## Nb3Si2 in P4/mbm, -0.8% biaxial strain in the (100) plane
MACE-MPA-0 (machine-learned potential) results
strain energy: 2.439 meV atom⁻¹
direction-averaged in-plane stress σ_ip (positive for tension): -3.159 GPa

## monoclinic Sn4Si9C in Cm, -0.8% uniaxial strain parallel to [001]
HISS+SOC results
strain energy: 0.715 meV atom⁻¹
uniaxial stress (tension positive): -1.377 GPa

## rhombohedral Pb7S3Se3Te in R3m, +1% biaxial strain parallel to (0001)
SevenNet-0 (machine-learned potential) results
strain energy: 0.952 meV atom⁻¹
direction-averaged in-plane stress σ_ip (positive for tension): 0.512 GPa

## monoclinic Fe3CoPt2 in P2/m, -2.4% biaxial strain parallel to (010)
PET-OMat-S (machine-learned potential) results
strain energy: 15.82 meV atom⁻¹
direction-averaged in-plane stress σ_ip (positive for tension): -8.012 GPa

## Ta4N5 in I4/m, -3% uniaxial strain along [100]
CHGNet 0.3.0 (machine-learned potential) results
strain energy: 4.413 meV atom⁻¹
uniaxial stress (tension positive): -4.202 GPa

## triclinic KPH in P1, -1.5% uniaxial strain parallel to [100]
PBEsol results
strain energy: 0.457 meV atom⁻¹
uniaxial stress (tension positive): -0.168 GPa

## CdHg2ZnTe4 in I-4, -0.8% biaxial strain in the (001) plane
Stillinger-Weber (force field) results
strain energy: 0.739 meV atom⁻¹
direction-averaged in-plane stress σ_ip (positive for tension): -0.458 GPa

## w-InN, +1.12% [1-100]/[11-20] shear strain
r²SCAN+D4 results
strain energy: 0.341 meV atom⁻¹
shearing stress (τ): 0.631 GPa

## Mg2ZnO3 in I4/mmm, -1% biaxial strain in the (100) plane
LDA results
strain energy: 2.285 meV atom⁻¹
direction-averaged in-plane stress σ_ip (positive for tension): -3.947 GPa

## AgPSe in Pnma, +1.6% biaxial strain in the (001) plane
MACE-MPA-0 (machine-learned potential) results
strain energy: 1.657 meV atom⁻¹
direction-averaged in-plane stress σ_ip (positive for tension): 0.706 GPa

## trigonal CoNiV2Sb4 in P-3m1, -0.75% biaxial strain parallel to (0001)
PET-OMAD-S (machine-learned potential) results
strain energy: 0.909 meV atom⁻¹
direction-averaged in-plane stress σ_ip (positive for tension): -1.082 GPa

## rhombohedral Zr4N3 in R3m, (0001) plane strained biaxially by +1.6%, remaining dimensions unchanged
MACE-MPA-0 (machine-learned potential) results
strain energy: 9.321 meV atom⁻¹
direction-averaged in-plane stress σ_ip (positive for tension): 6.439 GPa

## hexagonal Pd2Pb in P63/mmc, -2% biaxial strain parallel to (0001)
SevenNet-l3i5 (machine-learned potential) results
strain energy: 10.04 meV atom⁻¹
direction-averaged in-plane stress σ_ip (positive for tension): -4.546 GPa

## monoclinic Ta2O5 in C2/m, +2.4% uniaxial strain parallel to [100]
SevenNet-l3i5 (machine-learned potential) results
strain energy: 1.164 meV atom⁻¹
uniaxial stress (tension positive): 0.887 GPa

## triclinic Pb4Cu4TeSSe4 in P-1, +2.4% biaxial strain parallel to (100)
r²SCAN results
strain energy: 3.201 meV atom⁻¹
direction-averaged in-plane stress σ_ip (positive for tension): 0.897 GPa

## Cr2B in I4/mcm, +2% biaxial strain in the (001) plane, other dimensions held
MACE-MPA-0 (machine-learned potential) results
strain energy: 15.79 meV atom⁻¹
direction-averaged in-plane stress σ_ip (positive for tension): 12.95 GPa

## orthorhombic Cd4Hg2SeSTe4 in C222, (001) plane strained biaxially by +1%, remaining dimensions unchanged
PBEsol results
strain energy: 1.551 meV atom⁻¹
direction-averaged in-plane stress σ_ip (positive for tension): 0.917 GPa

## PbSn4HgSe6 in P2/m, +2% biaxial strain in the (010) plane
MACE-MPA-0 (machine-learned potential) results
strain energy: 4.058 meV atom⁻¹
direction-averaged in-plane stress σ_ip (positive for tension): 1.181 GPa

## cubic Hf3N4 in I-43d, +3% biaxial strain in the (110) plane, other dimensions held
r²SCAN results
strain energy: 24.15 meV atom⁻¹
direction-averaged in-plane stress σ_ip (positive for tension): 10.06 GPa

## rhombohedral Sr4Te3 in R-3m, uniaxially strained by -2.4% along [1-100], zero transverse strain
PBEsol results
strain energy: 3.314 meV atom⁻¹
uniaxial stress (tension positive): -1.129 GPa

## monoclinic Ag2ZnSiO4 in Pc, (001) plane strained biaxially by +1.6%, remaining dimensions unchanged
PBEsol results
strain energy: 4.129 meV atom⁻¹
direction-averaged in-plane stress σ_ip (positive for tension): 3.497 GPa

## hexagonal U2NiZnSn2 in P-6m2, +3% biaxial strain parallel to (0001)
SevenNet-l3i5 (machine-learned potential) results
strain energy: 22.34 meV atom⁻¹
direction-averaged in-plane stress σ_ip (positive for tension): 5.894 GPa

## Mn2FeCo4Ni5 in Pmm2, +3% biaxial strain in the (001) plane, other dimensions held
MACE-MPA-0 (machine-learned potential) results
strain energy: 22.80 meV atom⁻¹
direction-averaged in-plane stress σ_ip (positive for tension): 10.02 GPa

## tetragonal InGa2 in I4/mmm, +3% uniaxial strain parallel to [100]
HSE06 results
remark: doubtful: differences from other cells or methods may come from unequal k-meshes, smearings or other settings
strain energy: -1.593 meV atom⁻¹
uniaxial stress (tension positive): -0.954 GPa